Computed values

We ran r2SCAN, quasi-harmonic to first order on Be2ScTaO6 (R-3) and found that its average linear CTE at room temperature (r2SCAN) is 3.7 ppm/°C, its linear thermal expansivity α averaged from 300 K to 1000 K using the r2SCAN meta-GGA is 5.1 ppm/°C, its average Grüneisen parameter at room temperature (r2SCAN) is 0.77 and its r2SCAN thermal pressure coefficient at room temperature is 2.13 MPa/K.
We ran r2SCAN on OsRuRe14 (No. 187) and found that its G is 192 GPa and its Young's modulus (Y) is 494 GPa.
We ran strained cells' levels (r2SCAN, without spin-orbit coupling) on Ag2CdSiTe4 (I-42m) (temperature: 300, bands: hse06, carriers: holes, doping: 19) and found that its deformation potential constant for holes is 2.5 eV.
When a (01-14)-oriented Nb2Ti3C3N2 surface (No. 164) is calculated with r2SCAN, the workfunction is 3.59 eV.
We ran r2SCAN+rVV10 on beryllium dichloride (No. 115) and found that its bulk elastic modulus is 26 GPa.
We ran r2SCAN+U on VNb2O4 (No. 60) and found that its G is 117 GPa and its Young's modulus (Y) is 288 GPa.
We ran Boltzmann equation in r2SCAN on Al4AgCs3O8 (No. 29) and found that its coherence fraction κC/(κP + κC) at room temperature from r2SCAN BTE calculations is 53.13 % and its r2SCAN BTE mode-averaged phonon linewidth normalized by frequency at room temperature is 3.57 %.
When a (11-20)-oriented AlBe3PSe3 surface (No. 160) is calculated with r2SCAN, the VBM depth below vacuum is 5.96 eV.
We ran r2SCAN on Al10MgCa4C10 (No. 156) and found that its density is 3.02 g/cm³, its decomposition energy ΔEd (compound minus competing phases) is 71 meV/atom and its cohesion energy is 5.14 eV per atom.
We ran r2SCAN on tantalum(IV) carbide (No. 194) and found that its density is 14.26 g/cm³, its decomposition energy ΔEd (compound minus competing phases) is 27 meV/atom, its cohesion energy is 8.45 eV per atom and its electronic density of states at the Fermi level N(EF) is 0.24 per eV per atom. As measured, TaC (Fm-3m) has a density of 14.48 g/cm³ (theoretical (fully dense)) and a cohesive energy of 391 kcal/mol.
We ran Boltzmann equation in r2SCAN on zincblende gallium mononitride (No. 216) (temperature: 400) and found that its orientation-averaged phonon thermal conductivity at 400 K from r²SCAN Boltzmann transport calculations is 162.37 W/(m K), its κ_lat along the lowest-conductivity axis (T = 400 K, BTE, r²SCAN) is 162.37 W/(m K), its max/min LTC anisotropy at 400 K (DFT-r2SCAN + BTE) is 1.00, its r2SCAN BTE mode-averaged phonon linewidth normalized by frequency at 400 K is 0.20 % and its coherence fraction κC/(κP + κC) at 400 K from r2SCAN BTE calculations is 1.00 %.
When Zr2YN3 (No. 139) is calculated with r2SCAN, the G is 147 GPa and the Young's modulus (Y) is 361 GPa.